DFT results

crystal & space group & case & method & result & experiment \\
\hline
tetragonal tantalum disilicide (1 1 0) surface & No. 139 & - & r2SCAN & surface energy 2.26 J/m2 & - \\
triclinic LiMoO$_2$ (lithium molybdenum oxide) & No. 2 & - & r2SCAN's bands fitted to HSE06's (with spin-orbit coupling) & band gap of the bands used, in HSE06 with spin-orbit coupling 1.80 eV & - \\
GaN & P42/mnm & - & HSE06 & calculated band gap 3.19 eV & GaN (P63mc): band gap 3.39 eV (bulk) \\
Sc3SiSe2 & Immm & spin-orbit: if heavy & r2SCAN & phonon-limited resistivity at 300 K along the best direction in r2SCAN, with any correction for spin-orbit coupling 16.70 μΩ cm; ratio of the highest to the lowest resistivity by direction in r2SCAN, with any correction for spin-orbit coupling 1.28; phonon-limited resistivity at 77 K by Ziman's formula in r2SCAN, with any correction for spin-orbit coupling 2.17 μΩ cm; rise of the phonon-limited resistivity with temperature at 300 K in r2SCAN, with any correction for spin-orbit coupling 0.385 % per K; Drude lifetime of the electrons at 300 K in r2SCAN, with any correction for spin-orbit coupling 16.5 fs; plasma energy in r2SCAN, with any correction for spin-orbit coupling 3.93 eV & - \\
tetragonal Li$_{12}$Ca$_2$La$_2$Te$_3$ (lithium calcium lanthanum telluride) & No. 129 & - & r2SCAN & least plasma energy over polarisations 0.51 eV; ratio of the second-greatest to the greatest of the three principal plasma energies 1; share of sunlight that a flat surface absorbs 26 %; transmittance of daylight through a film 10 nm thick 80 %; plasmonic quality −ε1/ε2 at 800 nm 4.86; reflectance at 800 nm 89 % & - \\
trigonal Hf$_3$TeS$_5$ & No. 157 & - & r2SCAN+rVV10 & static permittivity 26.6 & - \\
Li2HgSiTe4 & I-42m & temperature: 300 & r2SCAN+rVV10 & lattice thermal conductivity along c at 300 K by the Boltzmann equation in r2SCAN 1.08 W/(m K) & - \\
Mg3B4H2 & P-3m1 & spin-orbit: if heavy & isotropic Eliashberg theory in r2SCAN & superconducting temperature by isotropic Eliashberg theory 16.8 K & - \\
trigonal AgScTe$_2$ (silver scandium telluride) & No. 156 & temperature: 900, bands: hse06, carriers: electrons, doping: 19 & strained cells' stresses (r2SCAN) & longitudinal modulus, as AMSET was given it 71 GPa & - \\
triclinic ordered Ge$_{1.5}$Si$_{0.5}$Te$_3$ & No. 1 & - & AMSET without the carriers' screening of phonons (r2SCAN's bands fitted to HSE06's, with spin-orbit coupling) & mobility of electrons at 600 K by AMSET 6 cm²/(V s); peak power factor with electrons at 600 K by AMSET 5.9 μW/(cm K²); Seebeck coefficient with 10¹⁹ electrons per cm³ at 600 K by AMSET -465 μV/K; peak figure of merit with electrons at 600 K for an assumed lattice 0.31; mobility of electrons at 600 K by AMSET along the second-best axis 5 cm²/(V s); rate at which polar phonons scatter electrons in the pure crystal at 600 K 118.3 per ps & - \\
HfTiTaNb3O8N4 & P21 & - & HSE06 & calculated band gap 3.06 eV & - \\
tetragonal Zn$_2$PdO$_3$ (zinc palladium oxide) & No. 131 & - & HSE06 & calculated least direct gap 2.43 eV & - \\
monoclinic vanadium dioxyfluoride & No. 9 & - & r2SCAN & hydrostatic piezoelectric coefficient 27.7 pC/N; largest piezoelectric shear coefficient 76.7 pC/N; largest coupling of a shear thickness vibration 39.6 % & - \\
TiTaO4 & Pc & - & r2SCAN+U & energy above competing phases 31 meV/atom & - \\
orthorhombic Ba-Sn compound BaSn$_4$ & No. 63 & - & r2SCAN & bulk modulus 42 GPa & - \\
Bi4CuSnIr7Se11 & R3 & temperature: 600, bands: hse06, carriers: electrons, doping: 19 & r2SCAN's bands fitted to HSE06's (with spin-orbit coupling) & band gap of the bands used, in HSE06 with spin-orbit coupling 0.88 eV & - \\